Calculated properties

Compound & Space group & Functional & Density of states within about 0.2 eV of the Fermi level [states/eV per atom] & Mean Fermi velocity [10⁵ m/s] & Spin polarisation near the Fermi level [%] & Largest spin moment on one atom [μB] \\
\hline
ErGa2 & P6/mmm & SCAN & 0.764 & 3.656 & -54.45 & 2.994 \\